First-principles data

With LDA, we obtain for the (11-20) surface of Na2CdSTe (P3m1) (4.6 Å film) a VBM depth below vacuum of 4.62 eV. Calculations on the (100) Ba2CdSb2 surface (Cmc21, orthorhombic) (4.9 Å thick film) with PBEsol yield a VBM depth below vacuum of 2.79 eV. With rVV10, we obtain for a sheet of Sn2Mo2S5Se3 (Cm, monoclinic) (2L) (remark: doubtful) a VBM depth below vacuum of 5.35 eV. With HSE06, we obtain for the (100) Bi2O2Se surface (C2/c, monoclinic) (4.1 Å thick film) a VBM depth below vacuum of 5.11 eV. Measurements on Bi2O2Se (I4/mmm) find an ionisation energy of 5.1 eV (n-type, valence band level). Calculations on the (100) surface of LiBaBi (P4/nmm) (7.5 Å film) with HISS yield a VBM depth below vacuum of 3.35 eV. With r²SCAN, we obtain for a (101) film of RbIF (around 8 Å in thickness, indices relative to the ordered structure's axes) a VBM depth below vacuum of 4.43 eV. With HSE06, we obtain for the (010) Sr2FeTaO6 surface (P21/c, monoclinic) (8.4 Å thick film) (remark: not the ground state) a VBM depth below vacuum of 6.36 eV. With HSE06, we obtain for the (11-20) In2Ga2N3As surface (P3m1, trigonal) (3.5 Å thick film) a VBM depth below vacuum of 5.98 eV. With HSE06, we obtain for the (110) surface of MgCd4O5 (I4/mmm) (9.3 Å film) a VBM depth below vacuum of 5.26 eV. Calculations on the (001) ReO3-type CaZrF6 surface (12.8 Å thick film) with PBEsol yield a VBM depth below vacuum of 9.42 eV. With LDA, we obtain for the (100) Ag2Se surface (Pnma, orthorhombic) (10.5 Å thick film) (remark: doubtful: the cells may differ in a second way, such as a distortion that only some of them made, so their differences needn't come from the stated change) a VBM depth below vacuum of 5.52 eV. Calculations on the (010) AgInSeTe surface (Cc, monoclinic) (8.8 Å thick film) with PBEsol yield a VBM depth below vacuum of 5.34 eV. With HSE06+D3(BJ), we obtain for a sheet of ThOHCl (R-3m) (1 layer) a VBM depth below vacuum of 8.76 eV. With r²SCAN, we obtain for the (110) BaCa3Ge2 surface (Pmc21, orthorhombic) (13.0 Å thick film) a VBM depth below vacuum of 2.43 eV. With rVV10, we obtain for a sheet of NbPo2H (R3m) (3 layers) a VBM depth below vacuum of 4.44 eV. Calculations on the (010) surface of PdNiTe (Pnma) (3.7 Å film) with r2SCAN+rVV10 yield a VBM depth below vacuum of 4.64 eV. Calculations on the (001) CoTeO3 surface (Pnma, orthorhombic) (5.3 Å thick film) with HSE06 (remark: not the ground state) yield a VBM depth below vacuum of 6.15 eV. Calculations on the (010) surface of CsHO (Pnma) (8.6 Å film) with HSE06 yield a VBM depth below vacuum of 4.25 eV. With HSE12, we obtain for the (110) chalcopyrite ZnSnN2 surface (6.7 Å thick film) a VBM depth below vacuum of 6.28 eV. Calculations on a neutral vacancy on the F sublattice (VF) (site 5 of 6) in a sheet of CaSb2F12 (periodic cell with 30 atoms) with HSE06 (remark: doubtful) yield a VBM depth below vacuum of 8.71 eV. With vdW-DF2, we obtain for a (001) film of RbAgS3 (thickness ≈ 10 Å, indices referred to the ordered cell, Te substituted for the outermost S) a VBM depth below vacuum of 5.12 eV. With HSE06, we obtain for the (11-20) SnGe4S4Te surface (R3m, rhombohedral) (7.8 Å thick film) a VBM depth below vacuum of 5.09 eV. With TASK, we obtain for a sheet of Sn4PtS9Se (Cm, monoclinic) (2L) (remark: doubtful) a VBM depth below vacuum of 6.91 eV. Calculations on the (0001) YAgSSe surface (R-3m, rhombohedral) (10.9 Å thick film) with HISS yield a VBM depth below vacuum of 7.14 eV.